When the reaction O-H* + MgCp2 → O-Mg(C5H5)* + CpH (first ligand exchange) on hydroxylated wurtzite ZnO(10-10), with 3.0 terminal OH, 3.0 bridging OH and 3.0 H2O per nm² (1.34 nm² cell) is calculated with HSE06-D3(BJ)//r2SCAN+rVV10 (remark: not checked against measurements; other bonds change too), the energy of adsorption before reaction, with negative values for bound states is -1.43 eV, the net reaction energy including product desorption, from separated reactants to separated products is -1.09 eV, the E_rxn with the gaseous product still adsorbed, relative to the separated reactants is -1.74 eV and the energy needed to release the adsorbed product into the gas phase is 0.64 eV.

When H loss from adsorbed CH3OH to give CH3O* and H* on Mo(321) after preadsorption of 2.4 C5H5 per nm² (1.67 nm² cell) is calculated with harmonic transition-state theory on r2SCAN+rVV10//rev-vdW-DF2 (remark: the same calculation in rev-vdW-DF2 missed its lab check on clean surfaces' barriers; the layer has a lower arrangement that the search missed), the 200 °C forward rate constant, log10(k/s⁻¹) is 11.6, the 300 °C forward rate constant, log10(k/s⁻¹) is 11.9, the 400 °C forward rate constant, log10(k/s⁻¹) is 12.1 and the log10(k_rev/s⁻¹) at 300 °C, per site at unit coverages is -4.3.